r²SCAN run on wurtzite AlN [P63mc], Au on Al's site, charge -2 finished: off-centre shift of gold relative to the lattice site = 0.22 Å
HSE06 (relaxed in HSE06) run on substitutional N on the O site in amorphous In-Ga-O (In:Ga = 1:1), where the host O had one 1.83 Å bond to Ga and two bonds to In of 2.09 and 2.10 Å (remark: a learned potential made the glass; not checked against measurements, and a related check on crystals missed; one site in one model; includes a lasting rearrangement of the glass) finished: donor level (+1/0) below E_c = 1.91 eV, transition level (+1/-1) above E_v = 1.37 eV, donor level (+1/0) above E_v = 0.63 eV